Formula & Case & Theory & Remark & Result \\
\hline
conversion of adsorbed HCOOH to adsorbed COOH plus adsorbed hydrogen on Rh(111) covered beforehand by 1.3 hfac per nm² & 1.57 nm² cell, hfac: hexafluoroacetylacetonate & harmonic transition-state theory on optB88-vdW//rev-vdW-DF2 & the same calculation in rev-vdW-DF2 missed its lab check on clean surfaces' barriers & log10(k$_f$/s⁻¹) at 200 °C 7.6; log10(k$_f$/s⁻¹) at 300 °C 8.5; log10(k$_f$/s⁻¹) at 400 °C 9.1; base-10 logarithm of the per-site reverse rate constant in s⁻¹ at 300 °C and unit coverages 3.5 \\
*Ir(CH$_2$CHCH$_2$)$_3$ → *Ir(CH$_2$CHCH$_2$)$_2$(CH$_2$CHCH) + *H on CH$_2$CHCH$_2$*-precovered Ir(111), 1.9 CH$_2$CHCH$_2$* nm⁻² & 1.61 nm² surface supercell & harmonic transition-state theory on optB88-vdW//rev-vdW-DF2 & the same calculation in rev-vdW-DF2 missed its lab check on clean surfaces' barriers; may be too fast, as any rise to the separated fragments isn't counted & log10(k$_f$/s⁻¹) at 200 °C 5.9; log10(k$_f$/s⁻¹) at 300 °C 7.3; log10(k$_f$/s⁻¹) at 400 °C 8.3 \\